Simulation summary

pristine Cu(111), surface Cu atom (bonded to 9 Cu, and to N of the adsorbate; 0.3 Å above the adsorbate-free surface's top heavy atom; Cu-Cu 2.53 to 2.67 Å, Cu-adsorbate N 2.10 Å; one of 2 alike) beside intact adsorbed W(NtBu)2(NMe2)2, 0.67 nm⁻² coverage; r2SCAN ΔSCF on r2SCAN+rVV10 geometries (remark: its lab check passed, but had no case like this); Cu 2p3/2 binding energy (referenced to the Fermi level, calibrated to one measured line) 932.69 eV; ΔEB(Cu 2p3/2) relative to the substrate line -0.12 eV; initial-state term of ΔEB(Cu 2p3/2) relative to the substrate line 0.04 eV; core-hole screening contribution to the Cu 2p3/2 BE shift relative to the substrate signal -0.16 eV